Simulation summary

trigonal RbLiReBr6 [#163] by r2SCAN+rVV10 -> electron DOS mass mde 9.0 m0, Nc at room temperature 6.8e+20 cm⁻³, energy offset of the next same-spin conduction band 0.00 eV, mh 5.5 m0, mh* (DOS) 4.8 m0, effective density of states in the valence band at room temperature 2.7e+20 cm⁻³
orthorhombic Y2Ni3B6 [#65] by DFT-r2SCAN -> intraband plasma frequency 3.27 eV, √⟨v_F²⟩ 3.72 ×10⁵ m/s, ρλ 18.8 ×10⁻¹⁶ Ω m², minimum unscreened plasma frequency 2.72 eV, largest principal plasma frequency 3.59 eV, ρλ along the most favorable axis 16.3 ×10⁻¹⁶ Ω m²
rhombohedral Ba2GaWO6 [#166] by r2SCAN+U -> mh (∥ ab) 6.9 m0, hole effective mass along the c axis 2.3 m0
monoclinic Y2AuAl3 [#8] by DFT-r2SCAN -> density of states at the Fermi level 0.47 per eV per atom
V6RhSn [Pm-3] by DFT-r2SCAN (remark: metallic, and in good metals electrons carry most of the heat) -> K/G 1.88, longitudinal sound velocity vL 6.02 km s⁻¹, S-wave velocity VS 3.36 km s⁻¹, mean acoustic wave velocity 3.74 km s⁻¹, Debye temperature 459 K, κ_min 1.2 W/m·K
tetragonal Ca2NiRh4As3 [#115] by DFT-r2SCAN -> (ρλ)_max (worst transport axis) 26.9 ×10⁻¹⁶ Ω m², spin polarisation of the current 33 %
TiCrP [P-62m] by DFT-r2SCAN (remark: metallic, and in good metals electrons carry most of the heat) -> K/G 1.56, longitudinal sound velocity vL 8.20 km s⁻¹, S-wave velocity VS 4.82 km s⁻¹, mean acoustic wave velocity 5.34 km s⁻¹, Debye temperature 682 K, κ_min 1.8 W/m·K
rhombohedral GaAl2VO6 [#146] by r2SCAN+U -> average Bader volume of Ga 7.1 Å^3, average Bader volume of Al 3.2 Å^3, average Bader volume of V 7.8 Å^3, average Bader volume of O 11.8 Å^3